Task: estimate the r²SCAN result for Nb12RhPt3 (Pmmm, orthorhombic).
Answer: incompressibility 215 GPa

Q: What does r²SCAN give for Ti2RuRh9 (P4/mmm, tetragonal)?
A: The incompressibility is 266 GPa.

Task: estimate the r²SCAN result for La4PdPt3 (Pmm2, orthorhombic).
Answer: incompressibility 84 GPa

Task: estimate the r²SCAN result for Ca3Ni4Al2 (C2/m, monoclinic).
Answer: incompressibility 69 GPa